- Pt3Ge2 [Cmcm, orthorhombic], Zr at the Pt position (Zr_Pt) (10-fold site), 1 in 18: r2SCAN unit cell dimension a 3.506 Å, unit cell dimension b 12.32 Å, unit-cell parameter c 7.627 Å, average distance from the impurity site to the 10 nearest atoms 2.832 Å, per-atom volume change ΔV/V0 1.640 %
- Al2Ni2PtRu [P4mm, tetragonal], neutral Al-on-Ni antisite defect (Al_Ni) (13-fold site), 24-atom cell, from the pure elements: HSE06 (remark: doubtful: it includes the strain energy of another functional's geometry) formation energy -0.8 eV